First-principles data

byströmite (MgSb2O6), (100) surface plane by DFT (r2SCAN) -> γ_surf 1.47 J/m2
Ba2SnS4 [P21/c], (100) surface by DFT (r2SCAN) -> γ_surf 0.41 J/m2
CuGe2P3 [Cc], (11-1) surface by DFT (r2SCAN) -> γ_surf 0.91 J/m2
copper palladium sulfide (CuPdS2) [Pmna], (211) surface plane by DFT (r2SCAN) -> γ_surf 0.69 J/m2